La5BiS4 (I4/mmm, no. 139) | r2SCAN+rVV10 | shear modulus: 40.0 GPa | Young's modulus: 102 GPa | Poisson ratio: 0.27 | density: 6.20 g/cm³ | hydrostatic bulk modulus: 75.1 GPa | universal anisotropy index: 2.2